DFT results

According to rev-vdW-DF2//r2SCAN+rVV10, the reaction Mg(PF3)2* + 2 Cl* → Mg vacancy + MgCl2(PF3)2(g) at a top Mg atom (originally bonded to 5 Cl) on MgCl₂ (10-14) (1.56 nm² surface cell) (remark: not checked against measurements; a state may be metastable) has an energy change on desorption of the etch product of 2.33 eV.

According to RPBE//r2SCAN+rVV10, the reaction Al(CH3COO)* + 2 F* → Al vacancy + AlF2(CH3COO)(g) at a top Al atom (originally bonded to 6 F) on α-AlF3(01-12) at its sixfold site (1.92 nm² cell) (remark: not checked against measurements) has an energy change on desorption of the etch product of 3.58 eV.

According to r2SCAN+rVV10, the reaction Ga(C2H5)* + 2 F* → Ga vacancy + GaF2(C2H5)(g) at a top Ga atom (originally bonded to 6 F) on sixfold-coordinated site on GaF₃(01-12) (2.01 nm² surface cell) (remark: not checked against measurements; a state may be metastable) has an energy change on desorption of the etch product of 4.48 eV.

According to rev-vdW-DF2//r2SCAN+rVV10, the reaction Mg(THF)2* + 2 F* → Mg vacancy + MgF2(THF)2(g) at a top Mg atom (originally bonded to 5 F) on MgF2(110) (1.58 nm² cell) (remark: not checked against measurements; a state may be metastable) has an energy change on desorption of the etch product of 4.26 eV.

According to RPBE//r2SCAN+rVV10, the reaction Hf(OCH3)3* + F* → HfF(OCH3)3(g) at the added Hf atom (originally bonded to 6 F) on HfF₄(100) plus one HfF₄ unit (1.52 nm² surface cell) (remark: not checked against measurements) has an energy change on desorption of the etch product of -0.04 eV.

At the rev-vdW-DF2//r2SCAN+rVV10 level, the reaction Zr(N2H4)* + 4 F* → Zr vacancy + ZrF4(N2H4)(g) at a top Zr atom (originally bonded to 6 F; already out on the surface, 6.4 Å from its lattice site) on m-ZrO₂(-111) fluorinated to 18.0 F per nm² (rebuilt surface structure, A_cell = 1.33 nm²) (remark: not checked against measurements; a state may be metastable; includes a rearrangement of the surface; the surface has many rebuilt forms, and lower ones may exist; the surface is metastable, as it has a lower form) shows an energy change on desorption of the etch product of 2.16 eV.

At the RPBE//r2SCAN+rVV10 level, the reaction Zr(CF3COO)3* + F* → ZrF(CF3COO)3(g) at the added Zr atom (originally bonded to 6 F) on (100) surface of β-ZrF₄ with one ZrF₄ unit added (1.54 nm² surface cell) (remark: not checked against measurements) shows an energy change on desorption of the etch product of -0.05 eV.

According to ωB97M-V//r2SCAN+rVV10, the reaction La(CF3COO)* + 2 F* → La vacancy + LaF2(CF3COO)(g) at a top La atom (originally bonded to 9 F) on LaF₃ (0001) (1.33 nm² surface cell) (remark: not checked against measurements) has an energy change on desorption of the etch product of 6.51 eV.

At the RPBE//r2SCAN+rVV10 level, the reaction Cr(acac)* + 2 F* → Cr vacancy + CrF2(acac)(g) at a top Cr atom (originally bonded to 5 F) on fivefold site of CrF₃(01-12) (1.27 nm² surface cell) (remark: not checked against measurements; includes a rearrangement of the surface) shows an energy change on desorption of the etch product of 2.88 eV.

According to RPBE//r2SCAN+rVV10, the reaction Ga(tfac)3* → Ga vacancy + Ga(tfac)3(g) (tfac = trifluoroacetylacetonate) at a top Ga atom (originally bonded to 3 F and 2 O) on fluorinated β-Ga2O3(010), with 11.6 F per nm² (1.37 nm² cell) (remark: not checked against measurements; a state may be metastable; crowded by its periodic images; the surface is metastable, as it has a lower form) has an energy change on desorption of the etch product of -0.40 eV.

According to rev-vdW-DF2//r2SCAN+rVV10, the reaction Ni(HCOO)* + F* → Ni vacancy + NiF(HCOO)(g) at a top Ni atom (originally bonded to 5 F) on NiF₂ (110) (1.20 nm² surface cell) (remark: not checked against measurements) has an energy change on desorption of the etch product of 4.68 eV.

At the r2SCAN+rVV10 level, the reaction AlCl3(THF)* + 3 H* (on O) → Al vacancy holding 3 H + AlCl3(THF)(g) at a top Al atom (originally bonded to 3 O) on clean α-Al₂O₃(0001) surface (1.37 nm² surface cell) (remark: not checked against measurements; a state may be metastable) shows an energy change on desorption of the etch product of 2.63 eV.